Simulation summary

formula, symmetry, system, theory, remark, result
K2ZnZrS4, P2/m, -, PBEsol, -, polycrystalline transverse sound velocity 2.444 km s⁻¹; Debye temperature from elastic constants 290.1 K
orthorhombic MnFeAl3, Cmcm, -, PBEsol, -, bulk elastic modulus 156 GPa
orthorhombic ordered BiSBr0.5I0.25Cl0.25, Fmm2, -, rVV10, doubtful: it relaxed to a cell whose proportions differ from the given one's by over 8%, formation energy per atom -0.71 eV/atom
cubic HfAgCu4, F-43m, -, PBEsol, -, bulk elastic modulus 163 GPa
Pt4Se3S, I-42m, -, PET-OMAD-S (machine-learned potential), -, mean atomic volume 20.5 Å3/atom
trigonal ordered Hg0.25Zn0.75Se0.25Te0.75, P3m1, -, PET-OMat-S (machine-learned potential), without LO-TO splitting, highest Γ-point phonon frequency 203 cm^-1
orthorhombic Al2ZrO5, Cmcm, +1% equibiaxial strain in (001), PBEsol, -, strain energy E_s 2.095 meV per atom; direction-averaged in-plane stress σ_ip (positive for tension) 3.000 GPa
orthorhombic Al2NP, Pmm2, -, SCAN, -, electronic DOS in a window of about ±0.4 eV centered on the Fermi energy 0.034 states/eV per atom
monoclinic Cu2CrScO4, C2/m, -, AM05, doubtful: it includes the strain energy of another functional's geometry, formation energy per atom -1.89 eV/atom
HfZrO4, Pmn21, +3% uniaxial strain along [100], PBEsol, without LO-TO splitting, highest Γ-point phonon frequency 677 cm^-1
orthorhombic HfVTi2N4, Pmm2, -, OFR2, -, electronic DOS in a window of about ±0.2 eV centered on the Fermi energy 0.543 states/eV per atom
L12 TiIr3, Pm-3m, -, vdW-DF3-opt1, without LO-TO splitting, highest Γ-point phonon frequency 208 cm^-1
cubic LuNi4In, F-43m, -, PBEsol, -, lowest zone-center optical phonon frequency (negative if imaginary) 118.1 cm^-1
orthorhombic ordered Ga0.5Al0.5As, Pmc2_1, -, SCAN, -, theoretical bandgap 1.33 eV
rhombohedral SnTi2Se6, R-3, -, r2SCAN+D3(BJ), -, electronic DOS in a window of about ±0.4 eV centered on the Fermi energy 0.257 states/eV per atom; maximum zone-centre vibrational frequency of the computational cell 289.9 cm^-1
C54 TiGe2, Fddd, -, LDA, -, electronic DOS in a window of about ±0.2 eV centered on the Fermi energy 0.345 states/eV per atom
rhombohedral LaAlO3, R-3c, -3% biaxial strain in the (0001) plane, PBEsol, without LO-TO splitting, highest Γ-point phonon frequency 815 cm^-1
In3SbSeS, Cmcm, -, PBEsol, -, formation energy per atom -0.32 eV/atom
PdAu2Zn2, R-3m, -0.5% biaxial strain in the (0001) plane, MACE-MPA-0 (machine-learned potential), without LO-TO splitting, highest Γ-point phonon frequency 159 cm^-1
Zr3In2Al, P4/mmm, -, r²SCAN, -, ρ(300 K) 19.0 uOhm cm
Mg2Si, Fm-3m, "-3.6% uniaxial strain along [001], other dimensions held", PET-MAD-S 1.6 (machine-learned potential), -, strain energy E_s 11.66 meV per atom; uniaxial stress σ (positive in tension) -5.037 GPa
CaBiAsO6, P312, -1% biaxial strain in the (11-20) plane, SG4, -, mean electronic dielectric constant ε_∞ 4.253; n_∞ (orientational average) 2.062
orthorhombic In2STe2, Imm2, -, HISS, -, mean atomic volume 33.5 Å3/atom
trigonal GePb2, P3m1, -, r2SCAN+SOC, -, formation energy per atom 0.23 eV/atom